Simulation summary

[r²SCAN with spin–orbit coupling] InAlTe2 in I4/mcm, holes (remark: The undoped crystal's own electrons and holes change the coefficient by 10 μV/K or more up to 10¹⁹ per cm³ at 300 K, up to 10¹⁹ at 600 K and up to 10²⁰ at 900 K, and the second set's often at heavier doping and lower temperature too. Those values hang on the gap, and on giving electrons and holes the same relaxation time. r2SCAN usually makes a gap too narrow. HSE06 gives these bands a gap of 0.18 eV): highest power factor over relaxation time (300 K) = 6.9 ×10¹⁰ W/(m K² s), highest power factor over relaxation time (600 K) = 14 ×10¹⁰ W/(m K² s), highest power factor over relaxation time (900 K) = 20 ×10¹⁰ W/(m K² s)
[HSE06 with spin–orbit coupling] InF in P4/nmm, electrons: Seebeck coefficient at 300 K (doping 1e+18 per cm³) = -8 μV/K, Seebeck coefficient at 300 K (doping 1e+19 per cm³) = -8 μV/K, Seebeck coefficient at 300 K (doping 1e+20 per cm³) = -8 μV/K, Seebeck coefficient at 300 K (doping 1e+21 per cm³) = -9 μV/K
[DFT-r2SCAN] Cu₆TaVS₈ in P4̄m2: refractive indices for light polarised (across c) = 2.507, refractive indices for light polarised (along c) = 2.511
[DFT-r2SCAN] RbY(SeO₃)₂ in Pnma: highest polar longitudinal frequency = 884 cm-1
[DFT-r2SCAN] RbLaMo₂O₈ in P4/nnc: mean on site force constant (Rb) = 29 N/m, mean on site force constant (La) = 171 N/m, mean on site force constant (Mo) = 956 N/m, mean on site force constant (O) = 244 N/m
[DFT-r2SCAN] Bi₁₂SnO₂₀ in I23: largest Pockels coefficient = 2.91 pm/V, largest n3r = 39.8 pm/V, largest n3r over the permittivity along the field = 1.01 pm/V, refractive index = 2.392
[r²SCAN+rVV10] Cs2Mn3S4 in Ibam, at 300 K: frequency below which heat is carried (50%) = 37 cm-1, frequency below which heat is carried (90%) = 132 cm-1
[DFT-r2SCAN] ThSiS in I4/mmm: volume = 21.9 Å³ per atom